DFT results

[r²SCAN] BN in Fmm2 (remark: doubtful: it includes the strain energy of another functional's geometry): energy relative to the P63/mmc structure = -0.32 meV/atom
[HSE06@PBE] BaCaW2O8 in I-4, -1% biaxial strain in the (001) plane: calculated smallest direct gap = 6.141 eV